DFT results

GGA-PBEsol run on Ca2Ge3O8 (#12), face: (1 0 0) finished: proportion of the equilibrium crystal habit covered by {100} faces = 7 %
r²SCAN run on Rh finished: proportion of the equilibrium crystal habit covered by {100} faces = 10.8 %